When Zn substituting for Al in In2AlSb3 (P1) (1 in 6) is calculated with DFT-LDA, the density of states within about 0.4 eV of the Fermi level is 0.397 states/eV per atom.
When K3ScH5F (P1) is calculated with PET-MAD-S 1.6 (machine-learned potential), the formation energy is -0.89 eV/atom.
We ran r²SCAN on the Ge_Ru[0] defect in MgLaRu2Ge2 (P4mm) (24 atoms per supercell) and found that its density of states within about 0.4 eV of the Fermi level is 0.445 states/eV per atom.
We ran HSE on the Ni_Zn defect (4-fold site) in CaZn3Al (I4mm) (1/15 substitution) and found that its substitution energy is -0.07 eV.